First-principles data

Task: estimate the HSE06 result for LaY5Ta2O14 (P1) (close pair).
Answer: shortest La–La distance 3.738 Å

Task: estimate the r²SCAN result for La2Nb25C27 (I4/mmm) (middle pair).
Answer: shortest La–La distance 4.672 Å

Q: What does r²SCAN give for Ca5LaAg4Ga2 (Cmmm) (close pair)?
A: The shortest La–La distance is 3.657 Å.